Simulation summary

## initially adsorbate-free Mo(110) slab with Br added at an areal density of 7.2 nm⁻², recoil ejection of MoBr from the surface, single trajectory, E_recoil = 11.04 eV, whole-group kick of MoBr (shared ligands counted) outward along the normal, 10 Mo-Mo + 1 Mo-Br + 2 Br-Mo anchoring bonds, Mo depth 2.07 Å below the highest atom, 0.84 nm² cell at 0 K
r2SCAN molecular dynamics results
vertical displacement of MoBr at 164.98 fs: 3.54 Å
vertical displacement of MoBr at 207.86 fs: 4.00 Å
vertical displacement of MoBr at 269.58 fs: 4.51 Å
vertical displacement of MoBr at 364.18 fs: 5.01 Å